We ran HSE06 on tetragonal Ca$_{2}$ScAg$_{3}$ (space group P4/mmm) and found that its density of states N(E) averaged over approximately E$_{F}$ ± 0.4 eV is 0.603 states/eV per atom.
When tetragonal CuGa$_{5}$ (space group I4/mcm) is calculated with PBEsol (remark: doubtful), the density of states N(E) averaged over approximately E$_{F}$ ± 0.4 eV is 0.334 states/eV per atom.
We ran HSE06+D3(BJ) on Se-site As (next to 3 W) in orthorhombic ReW3Se4Te4 (space group Imm2, no. 44) (with 25% arsenic) and found that its density of states N(E) averaged over approximately E$_{F}$ ± 0.4 eV is 0.236 states/eV per atom.
When orthorhombic NbMoSn$_{2}$S$_{8}$ (space group Pmm2) is calculated with r2SCAN+rVV10, the density of states N(E) averaged over approximately E$_{F}$ ± 0.4 eV is 0.378 states/eV per atom.
We ran PBEsol on Ge incorporated on the Al sublattice in cubic Y$_{6}$Al$_{2}$O (space group Fm$\bar{3}$m) (with 25% germanium) and found that its density of states N(E) averaged over approximately E$_{F}$ ± 0.4 eV is 0.892 states/eV per atom.
We ran r2SCAN on a neutral Pd-on-Fe antisite (next to 2 Fe and 10 Pd) in Fe3Pd5 (space group Cmmm) (32-atom cell) and found that its density of states N(E) averaged over approximately E$_{F}$ ± 0.4 eV is 0.682 states/eV per atom, its spin polarisation near the Fermi level is -60.34 %, its total spin moment per cell is 43.13 μB and its max. atomic spin moment m$_{s}$ is 3.489 μB.
When trigonal HfLi$_{3}$AuHg (space group P3m1) is calculated with HISS, the density of states N(E) averaged over approximately E$_{F}$ ± 0.4 eV is 0.431 states/eV per atom.
We ran HSE06 on rhombohedral CoCu$_{6}$ (space group R$\bar{3}$) and found that its density of states N(E) averaged over approximately E$_{F}$ ± 0.4 eV is 0.255 states/eV per atom, its spin polarisation near the Fermi level is -6.73 % and its max. atomic spin moment m$_{s}$ is 2.025 μB.
When rhombohedral TaMo$_{6}$ (space group R$\bar{3}$) is calculated with r2SCAN+SOC, the density of states N(E) averaged over approximately E$_{F}$ ± 0.4 eV is 0.508 states/eV per atom.
We ran PBEsol on a neutral C vacancy defect (next to 4 Ta and 2 Zr) in tetragonal ZrTa$_{3}$C$_{4}$ (space group I4/mmm) (32 atoms/cell) and found that its density of states N(E) averaged over approximately E$_{F}$ ± 0.4 eV is 0.314 states/eV per atom.
We ran HSE06 on monoclinic ScMnCo$_{2}$C (space group P2/m) and found that its density of states N(E) averaged over approximately E$_{F}$ ± 0.4 eV is 0.193 states/eV per atom, its spin polarisation near the Fermi level is 31.49 % and its max. atomic spin moment m$_{s}$ is 3.130 μB.
When a neutral Al-on-Mo antisite defect (site 3 of 3) in monoclinic Mo$_{3}$Cu$_{4}$Al$_{4}$ (space group Cm) (33 atoms/cell) is calculated with PBEsol, the density of states N(E) averaged over approximately E$_{F}$ ± 0.4 eV is 0.576 states/eV per atom.
When a neutral Cr vacancy defect in tetragonal Sc$_{2}$MoCr (space group P4mm) (32 atoms/cell) is calculated with PBEsol, the density of states N(E) averaged over approximately E$_{F}$ ± 0.4 eV is 1.088 states/eV per atom.
We ran HSE06 on rhombohedral Ca$_{3}$ZrTa$_{3}$N$_{8}$ (space group R$\bar{3}$m) and found that its density of states N(E) averaged over approximately E$_{F}$ ± 0.4 eV is 0.134 states/eV per atom.
When Cd substituting for In (8-fold site) in Ca3Zn8In3 (space group C2/m) (1 in 6) is calculated with r2SCAN, the density of states N(E) averaged over approximately E$_{F}$ ± 0.4 eV is 0.360 states/eV per atom.
When trigonal VPt$_{4}$SSe$_{9}$ (space group P3m1) is calculated with rVV10, the density of states N(E) averaged over approximately E$_{F}$ ± 0.4 eV is 0.372 states/eV per atom, the spin polarisation near the Fermi level is 47.95 % and the max. atomic spin moment m$_{s}$ is 1.523 μB.
When Se incorporated on the P sublattice in rhombohedral La$_{8}$P$_{3}$NS$_{3}$ (space group R$\bar{3}$m) (1 out of 6) is calculated with PBEsol, the density of states N(E) averaged over approximately E$_{F}$ ± 0.4 eV is 0.611 states/eV per atom.
When Ta substituting for Y (15-fold site) in Y5Si3 (space group P63/mcm) (1 in 20) is calculated with r2SCAN+SOC, the density of states N(E) averaged over approximately E$_{F}$ ± 0.4 eV is 0.580 states/eV per atom.
We ran r2SCAN+rVV10 on tetragonal NbRh (space group P4/mmm) and found that its density of states N(E) averaged over approximately E$_{F}$ ± 0.4 eV is 0.834 states/eV per atom.
We ran r2SCAN+rVV10 on tetragonal CaNi$_{4}$Sn$_{2}$ (space group I4/mcm) and found that its density of states N(E) averaged over approximately E$_{F}$ ± 0.4 eV is 0.645 states/eV per atom.
We ran HSE12 on Zn incorporated on the Pt sublattice in trigonal Mg$_{6}$PtIn$_{2}$ (space group P31m) (1 out of 6) and found that its density of states N(E) averaged over approximately E$_{F}$ ± 0.4 eV is 0.294 states/eV per atom.
When a neutral Ge-on-C antisite defect in orthorhombic Y$_{3}$GeC (space group Cmcm) (30 atoms/cell) is calculated with r2SCAN, the density of states N(E) averaged over approximately E$_{F}$ ± 0.4 eV is 0.674 states/eV per atom.
We ran r2SCAN+SOC on a neutral Zn-on-Pd antisite defect in tetragonal LaPdZnGe$_{2}$ (space group I$\bar{4}$m2) (25 atoms/cell) (remark: doubtful: the average over energy may be far from the value at the Fermi level itself, and can even change the other way) and found that its density of states N(E) averaged over approximately E$_{F}$ ± 0.4 eV is 0.234 states/eV per atom.
We ran BEEF-vdW on Sb substituting for Ge (10-fold site) in ScFe6Ge4 (space group R-3m) (1 in 16) (remark: not the ground state) and found that its density of states N(E) averaged over approximately E$_{F}$ ± 0.4 eV is 0.849 states/eV per atom, its spin polarisation near the Fermi level is -25.27 %, its total spin moment per cell is 53.6 μB and its max. atomic spin moment m$_{s}$ is 2.342 μB.